Crystal & Space group & Functional & Aggregate shear-wave velocity VS [km s⁻¹] & θD from the mean sound velocity [K] \\
\hline
V₃TiC₂AsP & Cm, #8 & PET-OMat-S (machine-learned potential) & 4.489 & 650.0 \\